* K2PdSe2 (Immm): HSEsol formation energy -1.1 eV per atom
* GaTaMn2 (Fm-3m): r2SCAN meta-GGA largest atomic moment 3.13 μB, magnetisation 1.01 T, size of the spin polarisation at Fermi level 6 %, lead of parallel spins over the best other order 60 meV per magnetic atom
* Na3PS4 (P-43m): r2SCAN+rVV10 magnetic moment 0.0 μB per atom
* Zn2SrP2 (P-3m1): LAK magnetic moment 0.0 μB per atom
* Lu3Rh2In4 (P-6): GGA-PBE calculated band gap 0.0 eV
* potassium hexaiodotellurate (K2TeI6) (P42/m): HSE06 hybrid DFT calculated least direct gap 2.63 eV
* NbSeCl3 (P2/c): r2SCAN+D4 formation energy -1.4 eV per atom
* RbReN2S (Pbcm): r2SCAN meta-GGA bulk modulus 16 GPa